Relaxed structures from a DFT study of these cases:
- an O vacancy with added N near the interface of orthorhombic HfO2(100) on amorphous SiO2
- an O vacancy near the interface of orthorhombic HfO2(100) on amorphous SiO2

They can include metastable forms and reference structures, such as a clean host or a free molecule. Learned potentials proposed many of the starting structures, and made any amorphous part.

A periodic cell (Hf50NO173Si37, charge +1), relaxed in r2SCAN:
261
Lattice="11.2608 0 0 0.0512 11.2991 0 0 0 25.829" pbc="T T T"
O 9.627 7.973 0.005
O 11.146 10.23 0.029
O 6.69 1.074 0.139
O 2.853 6.019 0.154
O 4.916 7.651 0.214
O 9.255 1.887 0.282
O 0.321 6.754 0.325
O 7.22 8.839 0.281
O 4.838 4.13 0.436
O 2.433 10.919 0.389
Hf 2.403 1.834 0.938
Hf 9.065 4.1 0.936
Hf 1.074 4.945 0.935
Hf 3.53 9.294 1.085
Hf 11.242 8.574 1.172
Hf 4.603 5.879 1.266
Hf 6.796 10.689 1.251
Hf 10.417 0.606 1.425
Hf 5.87 2.778 1.351
Hf 8.187 7.37 1.4
O 4.219 1.574 1.789
O 10.859 3.666 1.831
O 8.748 10.687 1.752
O 6.54 6.167 1.871
O 1.84 8.407 1.895
O 0.945 1.076 2.45
O 7.671 3.305 2.413
O 2.017 3.383 2.436
O 5.326 10.039 2.411
O 9.893 7.887 2.547
O 8.855 5.572 2.568
O 4.147 7.87 2.644
O 6.465 1.003 2.721
O 3.233 5.552 2.663
O 10.995 10.178 2.666
O 0.723 6.082 2.949
O 7.481 8.591 3.016
O 3.018 10.651 3.026
O 9.762 1.601 3.117
O 5.296 3.943 3.06
Hf 4.597 0.495 3.597
Hf 0.266 2.823 3.597
Hf 7.025 5.077 3.629
Hf 2.411 7.277 3.599
Hf 9.236 9.644 3.696
Hf 7.917 1.794 4.004
Hf 3.42 4.036 4.005
Hf 10.262 6.261 3.998
Hf 5.627 8.539 3.956
Hf 1.259 10.818 3.966
O 3.473 1.932 4.465
O 10.291 4.196 4.511
O 5.79 6.471 4.483
O 1.242 8.722 4.503
O 8.055 11.032 4.525
O 0.505 1.265 5.016
O 9.525 8.056 5.044
O 5.038 10.299 5.028
O 7.269 3.538 5.053
O 2.732 5.785 5.114
O 1.664 3.515 5.212
O 8.424 5.789 5.192
O 3.916 8.033 5.246
O 10.666 10.316 5.239
O 6.139 1.28 5.301
O 4.639 4.219 5.74
O 0.157 6.478 5.734
O 6.901 8.767 5.701
O 2.441 11.01 5.732
O 9.114 1.992 5.762
Hf 0.071 8.574 6.238
Hf 2.294 1.768 6.257
Hf 9.07 4.048 6.258
Hf 4.547 6.302 6.256
Hf 6.821 10.837 6.258
Hf 10.322 0.6 6.58
Hf 5.831 2.844 6.644
Hf 1.355 5.085 6.638
Hf 8.078 7.378 6.565
Hf 3.636 9.615 6.604
O 6.389 6.172 7.112
O 1.909 8.487 7.138
O 4.108 1.698 7.194
O 10.896 3.91 7.155
O 8.635 10.749 7.153
O 0.829 1.096 7.582
O 9.855 7.902 7.623
O 7.607 3.401 7.704
O 3.144 5.608 7.687
O 5.399 10.178 7.665
O 8.751 5.629 7.797
O 4.269 7.915 7.848
O 10.995 10.134 7.786
O 6.503 1.123 7.932
O 1.994 3.338 7.905
O 9.742 1.682 8.422
O 0.764 6.191 8.359
O 7.499 8.476 8.353
O 3.071 10.735 8.398
O 5.239 3.902 8.456
Hf 9.184 9.672 8.849
Hf 4.733 0.608 8.935
Hf 0.187 2.827 8.905
Hf 6.933 5.17 8.866
Hf 2.501 7.365 8.856
Hf 10.152 6.38 9.13
Hf 1.205 10.724 9.113
Hf 7.906 1.875 9.304
Hf 3.404 3.99 9.321
Hf 5.673 8.668 9.28
O 1.182 8.666 9.641
O 5.663 6.549 9.686
O 10.286 4.299 9.798
O 8.191 11.159 9.917
O 3.525 1.913 9.991
O 0.641 1.162 10.094
O 2.714 5.765 10.248
O 9.588 8.12 10.233
O 8.371 5.928 10.346
O 10.656 10.315 10.319
O 5.114 10.414 10.285
O 7.267 3.674 10.376
O 3.876 8.156 10.526
O 6.167 1.418 10.577
O 1.573 3.484 10.556
O 11.182 6.487 11.017
O 6.951 8.867 10.976
O 9.104 2.15 11.119
O 4.577 4.293 11.126
O 2.181 10.692 11.151
Hf 9.007 4.225 11.443
Hf 4.506 6.38 11.376
Hf 0.132 8.591 11.418
Hf 2.175 1.472 11.475
Hf 9.999 0.387 11.648
Hf 6.747 10.885 11.642
Hf 1.134 5.188 11.73
Hf 8.22 7.493 11.828
Hf 5.957 2.989 12.033
O 6.395 6.262 12.137
Hf 3.421 9.519 12.331
O 10.822 3.903 12.429
N 1.895 7.987 12.386
O 8.494 10.969 12.54
O 0.327 1.438 12.621
O 2.546 6.635 12.577
O 3.487 0.838 12.884
O 8.803 5.727 12.94
O 9.879 8.126 12.874
O 11.014 10.235 12.881
O 6.133 1.2 13.069
O 1.968 3.257 13.125
O 5.236 10.292 13.139
O 7.522 3.711 13.184
O 4.643 7.605 13.195
Si 0.34 2.859 13.37
O 4.609 3.226 13.509
Si 6.129 7.093 13.581
O 7.311 8.145 13.555
Si 4.826 0.494 13.759
O 0.778 5.601 13.785
Si 10.29 9.26 13.986
Si 7.876 5.053 14.122
Si 3.237 3.538 14.221
Si 2.149 6.258 14.247
O 2.711 9.83 14.183
O 3.22 5.101 14.592
O 6.517 5.863 14.599
O 11.105 2.757 14.844
O 0.275 8.747 14.862
O 9.145 9.619 15.071
Si 1.841 8.962 15.217
O 2.401 7.428 15.285
O 4.698 0.778 15.361
O 2.844 2.572 15.451
O 8.779 4.942 15.451
O 0.377 0.345 15.939
Si 11.065 1.831 16.168
Si 4.069 1.952 16.329
O 9.477 7.368 16.389
O 9.498 1.68 16.52
O 5.05 3.246 16.505
Si 9.155 8.958 16.573
Si 9.417 5.784 16.701
O 1.779 9.588 16.722
O 10.829 5.072 17.069
Si 0.522 10.524 17.137
O 0.596 2.675 17.291
O 7.48 3.13 17.293
O 7.729 9.15 17.365
O 10.377 9.714 17.352
Si 6.026 3.635 17.739
O 3.617 1.501 17.822
Si 8.691 2.223 17.808
Si 11.089 3.842 18.113
O 8.61 5.586 18.069
O 6.075 5.202 18.161
O 0.748 0.085 18.48
O 8.096 0.96 18.598
O 9.729 3.129 18.674
Si 7.038 8.924 18.845
O 5.544 2.767 19.012
Si 7.338 5.84 18.998
O 5.421 9.031 19.122
Si 4.214 1.897 19.304
O 0.729 4.318 19.336
O 7.332 7.41 19.285
O 1.285 6.904 19.665
Si 8.399 0.114 19.934
O 7.723 9.983 19.851
O 0.568 9.379 20.001
Si 0.301 10.954 19.959
O 4.643 0.558 20.073
O 10.01 11.215 20.135
O 3.282 2.711 20.37
O 7.487 5.092 20.417
Si 1.181 5.447 20.366
O 3.074 8.741 20.416
Si 1.539 8.243 20.546
Si 4.683 8.793 20.569
O 2.645 5.146 20.952
O 0.992 0.481 21.111
O 7.909 0.977 21.18
O 5.096 4.386 21.178
O 5.189 7.445 21.316
Si 3.585 3.94 21.421
O 0.171 5.527 21.634
O 5.102 9.941 21.639
Si 4.672 0.2 21.66
Si 6.591 4.657 21.689
O 1.028 7.959 22.065
O 3.255 0.414 22.347
O 7.227 3.311 22.289
Si 7.204 1.712 22.392
Si 1.691 0.675 22.535
O 5.701 1.131 22.488
O 6.489 5.803 22.831
Si 0.426 6.631 22.798
Si 5.447 7.045 22.866
O 3.409 3.687 23.021
O 1.416 2.155 23.134
O 4.063 6.714 23.623
O 1.221 10.897 23.642
O 8.052 1.391 23.743
O 10.328 6.759 23.657
O 6.149 8.25 23.721
O 1.589 6.224 23.831
Si 2.54 2.856 24.11
Si 2.796 6.963 24.634
O 3.331 1.739 24.951
Si 7.886 1.911 25.237
Si 10.127 6.423 25.242
O 2.617 8.487 25.153
Si 5.851 8.688 25.226
Si 1.134 11.07 25.227
O 1.883 3.575 25.472
O 10.624 4.77 25.492
O 7.4 3.412 25.607
O 5.179 10.11 25.625
O 0.581 1.24 25.756
O 8.584 5.876 25.798

A periodic cell (Hf50NO173Si37, charge +2, net moment 1 μB), relaxed in r2SCAN:
261
Lattice="11.2608 0 0 0.0512 11.2991 0 0 0 25.829" pbc="T T T"
O 9.618 7.979 0.007
O 11.144 10.238 0.029
O 6.682 1.08 0.144
O 2.845 6.024 0.171
O 4.907 7.656 0.217
O 9.247 1.893 0.294
O 0.306 6.754 0.337
O 7.211 8.84 0.286
O 4.826 4.13 0.45
O 2.43 10.923 0.394
Hf 2.404 1.838 0.932
Hf 9.059 4.104 0.936
Hf 1.064 4.942 0.92
Hf 3.521 9.29 1.075
Hf 11.236 8.58 1.168
Hf 6.789 10.692 1.249
Hf 4.598 5.884 1.268
Hf 10.416 0.609 1.423
Hf 5.868 2.78 1.355
Hf 8.182 7.374 1.402
O 4.214 1.577 1.799
O 10.853 3.673 1.837
O 8.742 10.686 1.758
O 6.533 6.17 1.88
O 1.83 8.414 1.907
O 7.668 3.312 2.421
O 2.016 3.39 2.439
O 5.327 10.048 2.424
O 0.94 1.082 2.455
O 8.85 5.577 2.577
O 4.142 7.881 2.65
O 9.889 7.893 2.551
O 6.464 1.009 2.724
O 3.245 5.562 2.683
O 10.992 10.182 2.67
O 0.723 6.086 2.963
O 7.476 8.587 3.029
O 3.015 10.656 3.041
O 9.759 1.602 3.124
O 5.294 3.937 3.077
Hf 4.593 0.5 3.595
Hf 0.263 2.826 3.592
Hf 7.018 5.079 3.629
Hf 2.404 7.282 3.596
Hf 9.226 9.649 3.691
Hf 7.914 1.799 4
Hf 3.414 4.038 4.005
Hf 10.258 6.265 3.995
Hf 5.619 8.544 3.958
Hf 1.254 10.822 3.965
O 3.467 1.933 4.479
O 10.288 4.199 4.521
O 5.784 6.476 4.497
O 1.24 8.726 4.52
O 8.043 11.035 4.533
O 0.502 1.269 5.026
O 9.519 8.06 5.049
O 5.029 10.304 5.046
O 7.265 3.541 5.061
O 2.725 5.79 5.128
O 1.657 3.519 5.22
O 8.416 5.792 5.201
O 10.655 10.321 5.242
O 6.126 1.286 5.302
O 3.908 8.038 5.26
O 0.145 6.481 5.749
O 6.892 8.773 5.716
O 2.43 11.01 5.749
O 9.111 1.995 5.769
O 4.629 4.224 5.753
Hf 0.061 8.577 6.234
Hf 2.293 1.77 6.255
Hf 9.066 4.051 6.251
Hf 4.541 6.303 6.253
Hf 6.807 10.844 6.251
Hf 10.323 0.605 6.571
Hf 5.826 2.848 6.639
Hf 1.349 5.089 6.634
Hf 8.069 7.377 6.558
Hf 3.631 9.618 6.609
O 6.382 6.175 7.125
O 4.101 1.704 7.216
O 10.887 3.92 7.174
O 1.894 8.498 7.17
O 8.625 10.762 7.151
O 0.824 1.101 7.595
O 9.839 7.907 7.633
O 7.599 3.407 7.708
O 3.136 5.614 7.706
O 5.397 10.184 7.7
O 8.751 5.627 7.81
O 10.988 10.132 7.791
O 6.492 1.129 7.926
O 1.991 3.344 7.911
O 4.26 7.919 7.866
O 9.737 1.691 8.432
O 0.759 6.203 8.37
O 7.479 8.477 8.365
O 3.067 10.744 8.404
O 5.237 3.912 8.467
Hf 9.149 9.684 8.819
Hf 4.726 0.612 8.939
Hf 0.184 2.834 8.9
Hf 6.928 5.176 8.862
Hf 2.488 7.362 8.851
Hf 10.146 6.387 9.133
Hf 1.203 10.746 9.1
Hf 7.894 1.877 9.283
Hf 3.404 3.996 9.318
Hf 5.659 8.676 9.291
O 5.658 6.562 9.706
O 1.199 8.675 9.704
O 10.341 4.331 9.854
O 8.143 11.149 9.901
O 3.524 1.921 9.998
O 0.62 1.173 10.109
O 9.552 8.132 10.236
O 2.708 5.759 10.283
O 10.618 10.341 10.3
O 7.271 3.675 10.369
O 8.376 5.926 10.355
O 5.044 10.417 10.363
O 3.86 8.165 10.546
O 6.159 1.419 10.565
O 1.575 3.472 10.553
O 11.22 6.546 11.027
O 6.922 8.867 10.997
O 9.088 2.149 11.115
O 4.578 4.293 11.146
O 2.169 10.728 11.105
Hf 4.511 6.374 11.385
Hf 11.271 8.664 11.367
Hf 2.171 1.482 11.466
Hf 8.993 4.223 11.454
Hf 6.777 10.894 11.64
Hf 10.009 0.421 11.651
Hf 1.082 5.15 11.698
Hf 8.183 7.479 11.842
Hf 5.972 2.978 12.008
O 6.402 6.229 12.146
Hf 3.542 9.65 12.219
N 1.97 8.08 12.288
O 10.808 3.876 12.451
O 2.431 6.775 12.545
O 8.521 10.961 12.536
O 0.321 1.418 12.645
O 3.518 0.698 12.824
O 8.809 5.715 12.948
O 9.856 8.121 12.867
O 11.017 10.215 12.864
O 6.176 1.192 13.053
O 1.965 3.204 13.115
O 7.531 3.695 13.179
O 4.634 7.54 13.204
O 5.305 10.282 13.183
Si 0.332 2.838 13.398
O 4.587 3.08 13.469
Si 6.121 7.044 13.603
O 7.298 8.104 13.58
Si 4.867 0.503 13.756
O 0.826 5.527 13.784
Si 10.302 9.237 13.984
Si 7.89 5.029 14.135
O 2.71 9.713 14.069
Si 3.247 3.51 14.174
Si 2.174 6.221 14.241
O 3.324 5.108 14.389
O 6.516 5.811 14.611
O 0.321 8.655 14.77
O 11.104 2.739 14.873
O 9.194 9.61 15.089
Si 1.869 8.915 15.178
O 4.68 0.811 15.343
O 2.422 7.374 15.287
O 2.842 2.633 15.459
O 8.801 4.93 15.454
O 0.394 0.333 15.947
Si 11.057 1.807 16.197
Si 4.073 1.993 16.326
O 9.512 7.352 16.38
O 9.493 1.639 16.549
O 5.057 3.284 16.484
Si 9.2 8.939 16.594
Si 9.437 5.77 16.71
O 1.826 9.575 16.653
O 10.844 5.045 17.07
Si 0.583 10.503 17.133
O 0.587 2.643 17.325
O 7.484 3.152 17.258
O 10.452 9.672 17.343
O 7.782 9.145 17.389
Si 6.036 3.666 17.723
O 3.624 1.528 17.809
Si 8.666 2.226 17.81
Si 11.082 3.824 18.134
O 6.096 5.231 18.149
O 8.63 5.595 18.077
O 0.871 0.015 18.483
O 8.01 1 18.611
O 9.708 3.126 18.676
Si 7.065 8.928 18.865
O 5.546 2.799 18.992
Si 7.356 5.85 19.008
O 5.443 9.025 19.118
Si 4.225 1.918 19.294
O 7.364 7.418 19.312
O 0.718 4.307 19.354
O 1.262 6.901 19.67
Si 8.404 0.14 19.918
O 7.737 10.001 19.865
Si 0.32 10.948 19.945
O 10.031 11.274 19.972
O 4.664 0.576 20.052
O 0.526 9.368 20.062
O 3.286 2.72 20.36
O 7.49 5.087 20.417
Si 1.173 5.444 20.376
O 3.064 8.741 20.376
Si 1.534 8.236 20.555
Si 4.674 8.789 20.553
O 2.642 5.152 20.952
O 0.963 0.485 21.119
O 7.989 0.976 21.209
O 5.098 4.388 21.174
O 5.167 7.444 21.315
Si 3.585 3.946 21.416
Si 4.677 0.207 21.637
O 0.168 5.518 21.647
O 5.081 9.942 21.621
Si 6.591 4.656 21.689
O 1.07 7.935 22.086
O 3.258 0.44 22.318
O 7.227 3.309 22.287
Si 7.226 1.709 22.39
Si 1.693 0.681 22.528
O 5.728 1.114 22.463
O 6.482 5.806 22.829
Si 0.432 6.62 22.81
Si 5.435 7.045 22.863
O 3.411 3.688 23.016
O 1.413 2.157 23.135
O 4.055 6.712 23.63
O 1.24 10.9 23.643
O 10.33 6.768 23.662
O 6.136 8.252 23.719
O 8.055 1.395 23.755
O 1.579 6.2 23.858
Si 2.54 2.858 24.103
Si 2.789 6.957 24.639
O 3.331 1.744 24.951
Si 7.88 1.917 25.243
Si 10.118 6.429 25.242
O 2.603 8.482 25.162
Si 5.845 8.69 25.224
Si 1.135 11.076 25.225
O 1.881 3.577 25.468
O 10.614 4.77 25.489
O 7.392 3.417 25.617
O 5.173 10.111 25.63
O 0.58 1.244 25.759
O 8.578 5.881 25.805

A periodic cell (Hf50NO173Si37, charge +2, net moment 1 μB), relaxed in r2SCAN:
261
Lattice="11.2608 0 0 0.0512 11.2991 0 0 0 25.829" pbc="T T T"
O 11.137 10.237 0.018
O 6.691 1.077 0.136
O 2.847 6.017 0.155
O 4.905 7.658 0.229
O 9.253 1.904 0.307
O 0.305 6.753 0.32
O 7.21 8.84 0.276
O 4.83 4.121 0.425
O 2.427 10.912 0.388
Hf 2.403 1.831 0.925
Hf 9.062 4.106 0.93
Hf 1.067 4.943 0.903
Hf 3.52 9.28 1.067
Hf 11.231 8.579 1.153
Hf 6.784 10.687 1.24
Hf 5.87 2.775 1.342
Hf 4.599 5.867 1.251
Hf 10.419 0.608 1.417
Hf 8.178 7.377 1.389
O 8.74 10.689 1.749
O 4.214 1.58 1.792
O 10.854 3.682 1.833
O 6.531 6.172 1.868
O 1.829 8.403 1.879
O 7.665 3.312 2.416
O 2.013 3.384 2.434
O 5.322 10.046 2.416
O 0.936 1.087 2.451
O 9.884 7.897 2.536
O 3.23 5.558 2.647
O 8.845 5.578 2.569
O 6.461 1.011 2.721
O 4.128 7.892 2.681
O 10.995 10.183 2.658
O 0.716 6.09 2.94
O 5.29 3.954 3.05
O 7.471 8.594 3.019
O 3.01 10.666 3.032
O 9.759 1.606 3.123
Hf 4.59 0.496 3.589
Hf 0.255 2.831 3.587
Hf 7.018 5.081 3.614
Hf 2.381 7.275 3.578
Hf 9.223 9.661 3.673
Hf 7.911 1.81 3.995
Hf 3.411 4.036 3.975
Hf 10.255 6.269 3.979
Hf 5.62 8.548 3.968
Hf 1.254 10.834 3.96
O 3.476 1.935 4.48
O 10.288 4.211 4.517
O 5.797 6.473 4.493
O 1.248 8.742 4.49
O 8.048 11.049 4.52
O 0.504 1.281 5.027
O 9.524 8.07 5.028
O 5.028 10.311 5.043
O 7.259 3.555 5.058
O 2.729 5.785 5.081
O 1.663 3.517 5.211
O 8.415 5.803 5.201
O 10.649 10.342 5.227
O 6.135 1.297 5.31
O 3.96 8.029 5.335
O 4.639 4.226 5.727
O 0.155 6.502 5.711
O 6.919 8.796 5.707
O 9.097 2.016 5.77
O 2.43 11.021 5.752
Hf 4.55 6.264 6.238
Hf 0.06 8.603 6.209
Hf 6.824 10.858 6.242
Hf 2.306 1.777 6.259
Hf 9.054 4.064 6.258
Hf 8.102 7.395 6.538
Hf 10.33 0.637 6.565
Hf 1.338 5.092 6.591
Hf 3.627 9.627 6.634
Hf 5.833 2.855 6.651
O 1.886 8.486 7.098
O 4.107 1.738 7.241
O 10.875 3.934 7.157
O 6.354 6.287 7.173
O 8.636 10.799 7.154
O 0.823 1.148 7.602
O 3.11 5.659 7.645
O 9.864 7.932 7.618
O 7.583 3.455 7.725
O 5.42 10.211 7.682
O 8.714 5.669 7.817
O 11.008 10.19 7.769
O 1.98 3.381 7.915
O 6.489 1.167 7.958
O 4.165 8.049 8.061
O 0.717 6.185 8.321
O 7.545 8.537 8.331
O 9.733 1.726 8.438
O 5.225 4.005 8.426
O 3.063 10.798 8.39
Hf 2.372 7.358 8.809
Hf 9.221 9.731 8.816
Hf 0.171 2.883 8.914
Hf 6.889 5.226 8.893
Hf 4.725 0.613 8.968
Hf 10.136 6.391 9.145
Hf 1.21 10.831 9.107
Hf 5.795 8.705 9.222
Hf 7.898 1.915 9.313
Hf 3.397 4.019 9.308
O 1.123 8.756 9.573
O 5.588 6.698 9.747
O 10.267 4.333 9.825
O 8.184 11.185 9.911
O 3.531 1.95 10.004
O 0.617 1.243 10.13
O 2.742 5.79 10.221
O 9.591 8.152 10.219
O 10.65 10.367 10.312
O 7.265 3.696 10.39
O 8.354 5.962 10.368
O 5.03 10.334 10.352
O 6.144 1.409 10.595
O 1.601 3.52 10.604
O 3.269 8.144 10.879
O 0.033 6.553 10.981
O 6.992 8.914 10.961
O 4.649 4.297 11.061
O 2.22 10.839 11.108
O 9.091 2.177 11.159
Hf 0.082 8.655 11.334
Hf 2.181 1.56 11.498
Hf 9.005 4.25 11.48
Hf 4.474 6.305 11.475
Hf 6.811 10.913 11.64
Hf 10.021 0.435 11.666
Hf 1.222 5.23 11.807
Hf 8.224 7.517 11.838
N 2.235 8.217 11.815
Hf 5.938 3.03 12.064
O 6.381 6.29 12.165
Hf 3.562 9.816 12.375
O 10.832 3.953 12.489
O 0.31 1.444 12.644
O 8.531 10.989 12.558
O 2.993 5.809 12.81
O 9.909 8.127 12.831
O 3.601 0.754 12.878
O 11.062 10.214 12.852
O 8.791 5.767 12.957
O 6.219 1.288 13.103
O 4.664 7.746 13.12
O 1.922 3.217 13.226
O 7.474 3.783 13.198
O 5.406 10.342 13.218
Si 0.292 2.853 13.419
O 4.517 3.293 13.523
O 7.334 8.205 13.54
Si 6.118 7.191 13.576
O 0.803 5.861 13.729
Si 4.968 0.54 13.815
Si 10.371 9.216 13.971
Si 7.835 5.121 14.138
O 2.714 9.807 14.138
Si 2.278 6.069 14.319
Si 3.17 3.433 14.368
O 6.491 5.966 14.614
O 0.395 8.601 14.715
O 11.025 2.695 14.879
O 2.886 4.815 15.136
O 9.262 9.585 15.079
O 2.609 7.384 15.163
Si 1.928 8.858 15.17
O 4.864 0.726 15.417
O 2.861 2.259 15.434
O 8.734 4.951 15.454
O 0.399 0.281 15.947
Si 11.037 1.746 16.199
Si 4.114 1.839 16.378
O 9.522 7.335 16.378
O 4.991 3.213 16.513
O 9.479 1.549 16.573
Si 9.221 8.922 16.588
Si 9.424 5.755 16.701
O 1.829 9.485 16.662
O 10.822 5.003 17.029
Si 0.609 10.448 17.128
O 7.455 3.097 17.22
O 0.567 2.602 17.315
O 7.795 9.134 17.374
O 10.47 9.636 17.356
Si 6.016 3.624 17.709
Si 8.639 2.185 17.802
O 3.688 1.387 17.868
Si 11.059 3.795 18.105
O 6.093 5.193 18.116
O 8.632 5.573 18.076
O 0.971 11.261 18.474
O 7.971 0.989 18.641
O 9.68 3.106 18.648
Si 7.079 8.911 18.854
O 5.558 2.781 19.005
Si 7.342 5.82 18.985
O 5.461 9.041 19.136
Si 4.27 1.864 19.332
O 0.682 4.296 19.329
O 7.337 7.389 19.278
O 1.265 6.886 19.661
O 10.006 0.004 19.925
Si 8.421 0.112 19.919
O 7.794 9.954 19.859
Si 0.338 10.931 19.931
O 4.757 0.56 20.121
O 0.513 9.349 20.081
O 3.297 2.666 20.368
O 7.474 5.063 20.399
Si 1.157 5.423 20.353
O 3.07 8.728 20.363
Si 1.539 8.22 20.547
Si 4.68 8.773 20.558
O 2.623 5.103 20.923
O 0.985 0.464 21.107
O 8.005 0.902 21.241
O 5.083 4.373 21.163
O 5.171 7.417 21.307
Si 3.576 3.914 21.403
O 0.161 5.505 21.633
Si 4.707 0.171 21.697
Si 6.582 4.623 21.67
O 5.07 9.898 21.665
O 1.091 7.912 22.082
O 7.213 3.264 22.25
O 3.273 0.434 22.334
Si 7.247 1.668 22.403
Si 1.702 0.666 22.521
O 5.765 1.046 22.548
O 6.482 5.769 22.817
Si 0.435 6.601 22.796
Si 5.442 7.014 22.854
O 3.409 3.674 23.008
O 1.413 2.142 23.127
O 4.06 6.69 23.624
O 10.333 6.76 23.647
O 1.24 10.888 23.635
O 6.144 8.215 23.722
O 8.104 1.406 23.761
O 1.578 6.178 23.85
Si 2.538 2.846 24.095
Si 2.788 6.946 24.622
O 3.329 1.734 24.947
O 2.611 8.472 25.142
Si 7.893 1.918 25.245
Si 10.117 6.427 25.228
Si 5.842 8.68 25.217
Si 1.133 11.069 25.215
O 1.88 3.567 25.461
O 10.613 4.767 25.479
O 7.395 3.416 25.612
O 5.173 10.105 25.616
O 0.58 1.238 25.752
O 8.578 5.881 25.796
O 9.617 7.978 25.821
